First-principles data

ωB97M-V//PBE0-D3(BJ) predicts that the gas-phase reaction WO2Cl2 → WOCl2 + O (remark: not checked against measurements; unsure, as CCSD(T) disagrees; a ground state's spin is unsure) has an enthalpy of bond dissociation at 298 K of 654.8 kJ/mol, a reaction free energy at 298 K and 1 bar of 607 kJ/mol, a reaction free energy at 500 K and 1 bar of 575 kJ/mol and a reaction free energy at 700 K and 1 bar of 543 kJ/mol. CCSD(T)//PBE0-D3(BJ) gives the gas-phase reaction TaCpCl4 → TaCpCl3 + Cl an enthalpy of bond dissociation at 298 K of 321.2 kJ/mol. PBE0-D3(BJ) predicts that the gas-phase reaction HfPh(NMe2)3 → Hf(NMe2)3 + Ph (remark: not checked against measurements) has an enthalpy of bond dissociation at 298 K of 367.5 kJ/mol and a ΔS of reaction at T = 298 K and p = 1 bar of 177 J/(mol K). CCSD(T)//PBE0-D3(BJ) predicts that the gas-phase reaction Hf(NEt2)(OMe)3 → Hf(NEt2)(OMe)2 + OMe (remark: not checked against measurements) has an enthalpy of bond dissociation at 298 K of 497.4 kJ/mol. ωB97M(2)//PBE0-D3(BJ) predicts that the gas-phase reaction GeMe3(tBu) → GeMe3 + tBu has an enthalpy of bond dissociation at 298 K of 311.2 kJ/mol. ωB97M(2)//PBE0-D3(BJ) gives the gas-phase reaction Sc(OAc)3 → Sc(OAc)2 + OAc (remark: not checked against measurements) an enthalpy of bond dissociation at 298 K of 568.1 kJ/mol. ωB97M(2)//PBE0-D3(BJ) gives the gas-phase reaction SiCl4(C2H4) → SiCl4 + C2H4 (remark: not checked against measurements; a ligand is only loosely held) an enthalpy of bond dissociation at 298 K of 3.3 kJ/mol. ωB97M(2)//PBE0-D3(BJ) predicts that the gas-phase reaction BCl2(NHtBu) → BCl2 + NHtBu (remark: not checked against measurements) has an enthalpy of bond dissociation at 298 K of 549.0 kJ/mol.